First-principles data

Within GGA-PBEsol, monoclinic LiNiP2O7 in #5 is found to have a DOS near EF (about ±0.4 eV) of 0.250 states/eV per atom, a near-EF spin polarization of 45.03 % and a highest spin magnetic moment among all atomic sites of 0.823 μB.

monoclinic ordered Hf0.25Zr0.5Ti0.25N in #10 was studied in r²SCAN, where its DOS near EF (about ±0.4 eV) equals 0.363 states/eV per atom.

Within GGA-PBE, Si-site Al in MnP-type nickel monosilicide (1/16 substitution) is found to have a DOS near EF (about ±0.4 eV) of 0.287 states/eV per atom.

A neutral W-on-Mo antisite in TaW2MoN4 in P3m1 (32-atom cell) was studied in LDA, where its DOS near EF (about ±0.4 eV) equals 0.345 states/eV per atom.

Within GGA-PBEsol, rhombohedral nickel monoaluminide in #166 is found to have a DOS near EF (about ±0.4 eV) of 0.511 states/eV per atom.

Within GGA-PBE, orthorhombic HfTa2NbC4 in #65 is found to have a DOS near EF (about ±0.4 eV) of 0.309 states/eV per atom.

As-site Sb in trigonal SrInAl2As in #156 (1/6 substitution) was studied in LAK, where its DOS near EF (about ±0.4 eV) equals 0.323 states/eV per atom.

Within GGA-PBEsol, CuS2 in Pa-3 is found to have a DOS near EF (about ±0.4 eV) of 0.491 states/eV per atom.

Within GGA-PBEsol, a neutral Ru vacancy in 4H-BaRuO3 in P63/mmc (40-atom cell) (remark: doubtful) is found to have a DOS near EF (about ±0.4 eV) of 0.620 states/eV per atom.

Within revPBE, tetragonal NbCo3 in #123 (at a (001) biaxial strain of -2%) is found to have a DOS near EF (about ±0.4 eV) of 1.073 states/eV per atom.

Within r2SCAN+SOC, the neutral W vacancy in tetragonal WIrO4 in #109 (24-atom simulation cell) is found to have a DOS near EF (about ±0.4 eV) of 0.343 states/eV per atom.

Within LDA, orthorhombic GaAlNP in #25 (remark: doubtful) is found to have a DOS near EF (about ±0.4 eV) of 0.051 states/eV per atom.

orthorhombic ordered TaAs0.5P0.5 in #44 was studied in GGA-PBEsol, where its DOS near EF (about ±0.4 eV) equals 0.192 states/eV per atom.

Within GGA-PBEsol, O-site Cl (next to 2 Fe and 1 Nb) in orthorhombic iron(III) niobate in #65 (+2% biaxial strain in the (001) plane ({001} in the parent tetragonal cell), 1/16 doping) (remark: not the ground state; doubtful) is found to have a DOS near EF (about ±0.4 eV) of 0.300 states/eV per atom and a near-EF spin polarization of -61.24 %.

Nb-site W in trigonal TaNbN in #156 (1/9 substitution) was studied in GGA-PBEsol, where its DOS near EF (about ±0.4 eV) equals 0.417 states/eV per atom.

Ge-site Sb in rhombohedral CaSiGe in #160 (6.25% Sb-doped) was studied in r²SCAN, where its DOS near EF (about ±0.4 eV) equals 0.258 states/eV per atom.